B3LYP-D4/C-PCM gives the first transition state in the aqueous cleavage of the Ge-Ge bond of Ge(GeH3)(OH)F-GeH3 (a cluster model of germanium) by F⁻ (3 further explicit waters, etchant at 1 mol/L, associative path; at this point: Ge-F forms) a Ge-Ge distance (bond to the leaving group) of 2.453 Å, a magnitude of the imaginary frequency of 57 cm-1, a Ge-F distance (forming bond) of 2.983 Å and an angle between the forming bond and the bond to the leaving group of 85 degrees.